Calculated properties

Calculations on BaAu2GeS4 (I222) with r2SCAN+rVV10 yield a magnetization M of 0.00 μ_B/atom.
Calculations on cadmium hexafluorozirconate (No. 225) with r²SCAN yield a magnetization M of 0.00 μ_B/atom.